| crystal | space group | theory | L* value | redness (a*) | CIELAB b* | chroma C* |
|---|---|---|---|---|---|---|
| hexagonal Zr₅Pb₃S | P6₃/mcm | r2SCAN | 74 | 1 | 1 | 1 |
| cubic Sc₆HfS₈ | Fm3̄m | r2SCAN | 70 | 13 | 69 | 70 |
| tetragonal Hf₄NiGe | I422 | r2SCAN | 76 | 7 | 4 | 8 |
| cubic WPd₁₂ | Im3̄ | r2SCAN | 81 | 0.00 | -1 | 1 |